Rb4CsI5 [R-3m, #166], strontium replacing rubidium (SrRb) (site 2 of 2), substituted fraction x = 1/12
functional: PET-OMat-S+D3(BJ) (machine-learned potential)
substitution energy: 0.5 eV

kotulskite (PdTe) [P63/mmc], Br substituting for Te, 1 in 16
functional: DFT (r2SCAN)
substitution energy: 0.1 eV

full-Heusler Co2MnSi, palladium replacing silicon (PdSi), substituted fraction x = 1/8
functional: MACE-MPA-0 (machine-learned potential)
substitution energy: 2.3 eV

Ti3VSi8 [C2], Al substituting for Si (site 5 of 6), 1 in 24
functional: SevenNet-0 (machine-learned potential)
substitution energy: 0.4 eV